At the DD-RSH-CAM level, a substitutional Rh impurity at the Zr site (Rh_Zr) in ferroelectric orthorhombic ZrO2 shows a shortest Rh–O bond length, q = 0 of 1.93 Å, a Rh dopant offset from the lattice site at q = 0 of 0.29 Å, a shortest Rh–O bond length, q = -1 of 1.99 Å, a Rh dopant offset from the lattice site at q = -1 of 0.35 Å, a shortest Rh–O bond length, q = -2 of 2.08 Å and a Rh dopant offset from the lattice site at q = -2 of 0.32 Å. At the DD-RSH-CAM level, a substitutional Rh impurity at the Y site (Rh_Y) in cubic Y2O3 (8a site, CN = 6 (O), d_avg = 2.28 Å) (remark: this charge state isn't settled) shows a shortest Rh–O bond length, q = +4 of 1.90 Å, a Rh dopant offset from the lattice site at q = +4 of 0.00 Å, a shortest Rh–O bond length, q = +2 of 1.97 Å, a Rh dopant offset from the lattice site at q = +2 of 0.00 Å, a shortest Rh–O bond length, q = +1 of 2.05 Å and a Rh dopant offset from the lattice site at q = +1 of 0.00 Å.